DFT results

* Sc₅C(100) (space group C2/m, monoclinic): r2SCAN electron work function 3.3 eV
* Ta8Nb3W2 (space group P-1), (1-22) surface: r2SCAN electron work function 4.8 eV
* Pt₂CuAl(101) (space group P4/mmm, tetragonal): r2SCAN electron work function 4.7 eV
* Sc6Ga2N (space group Fm-3m), (311) surface: r2SCAN electron work function 3.4 eV
* Li₃Ga₂(011̄2) (space group R3̄m, rhombohedral): r2SCAN electron work function 3.0 eV
* Nb₃B₂(310) (space group P4/mbm, tetragonal): r2SCAN electron work function 4.1 eV [experiment: Nb3B2 (P4/mbm): work function = 3.3 eV (thermionic emission)]
* 1T-ZrTe₂(0001): r2SCAN electron work function 5.0 eV
* ZrCoSi(101) (space group Pnma, orthorhombic): r2SCAN electron work function 3.4 eV
* BaPt₄GaGe(131) (space group Cmmm, orthorhombic): r²SCAN+rVV10 electron work function 3.3 eV
* Ca3Ni2Sn3 (space group Cmcm), (010) surface, no spin: r2SCAN electron work function 2.7 eV
* rock-salt GaTe (space group Fm-3m), (100) surface: r²SCAN+rVV10 electron work function 4.7 eV
* Pd₂Te(210) (space group Pnma, orthorhombic): r²SCAN+rVV10 electron work function 4.8 eV
* W4Re (space group Fmmm), (010) surface: r2SCAN electron work function 5.0 eV
* MgAlSi(210) (space group Pnma, orthorhombic): PBEsol electron work function 4.2 eV
* Zr₂Ge(312) (space group I4/mcm, tetragonal): r2SCAN electron work function 3.7 eV
* Ti2AsTe2 (space group R-3m), (0001) surface: r²SCAN+rVV10 electron work function 5.0 eV